Calculated properties

Q: What does r²SCAN give for a H_i^{0} center in intermetallic Cu6GaSn [No. 187] (24-atom cell, chemical potentials of the pure elements)?
A: The formation energy is 0.6 eV.

Q: What does PET-MAD-S 1.6 (machine-learned potential) give for a v_Pd^{0} center (site 1 of 2) in dhcp palladium (36-atom supercell at +1% equibiaxial strain parallel to (0001), pure elements as reservoirs)?
A: The formation energy is 1.5 eV.

Task: estimate the LDA result for a Bi_In^{0} center (next to 1 Bi and 3 P) in In2Al2P3Bi [No. 6] (32-atom cell, chemical potentials of the pure elements) (remark: doubtful: it includes the strain energy of another functional's geometry).
Answer: formation energy 1.6 eV

Task: estimate the vdW-DF-cx result for a H_i^{0} center in GeSb2Se2Te2 [No. 160] (28-atom cell, chemical potentials of the pure elements) (remark: doubtful: it includes the strain energy of another functional's geometry).
Answer: formation energy 0.7 eV

Task: estimate the r²SCAN result for a v_Ti^{0} center (6-fold site) in BNT [No. 146] (30-atom cell, chemical potentials of the pure elements).
Answer: formation energy 13.6 eV

Task: estimate the LDA result for a neutral Ge vacancy (4-fold site) in Ge3Si3N8 [Imm2] (28-atom cell, from the pure elements) (remark: doubtful: the cell, or its vacuum, may be too small for this result).
Answer: formation energy 8.4 eV

Q: What does vdW-DF-cx give for a v_Cu^{0} center in intermetallic CuAl3 [No. 12] (48-atom cell, Cu-rich growth conditions) (remark: doubtful: it includes the strain energy of another functional's geometry)?
A: The formation energy is 0.9 eV.

Q: What does LDA give for a Si_i^{0} center in dipalladium silicide [No. 139] (+1.5% biaxial (001) strain, 24-atom supercell, Si-rich conditions) (remark: doubtful: it includes the strain energy of another functional's geometry)?
A: The formation energy is 0.8 eV.

Q: What does PBEsol give for a Sn_i^{0} center in intermetallic Ag9Ga2Sn [No. 147] (36-atom cell, chemical potentials of the pure elements) (remark: doubtful: the cell, or its vacuum, may be too small for this result)?
A: The formation energy is 1.7 eV.

Task: estimate the PBE result for a v_O^{0} center in bismuth ruthenium oxide BiRuO3 [No. 161] (30-atom cell, chemical potentials of the pure elements) (remark: doubtful: it includes the strain energy of another functional's geometry).
Answer: formation energy 2.5 eV

Q: What does PET-OMat-S (machine-learned potential) give for a v_Pb^{0} center in gold lead phosphide Au2PbP2 [No. 63] (30-atom cell, chemical potentials of the pure elements)?
A: The formation energy is 0.3 eV.

Task: estimate the r²SCAN result for a Nb_Si^{0} center (site 2 of 2) in ScSi2NbO8 [No. 119] (36-atom cell, chemical potentials of the pure elements) (remark: doubtful: it includes the strain energy of another functional's geometry).
Answer: formation energy 3.4 eV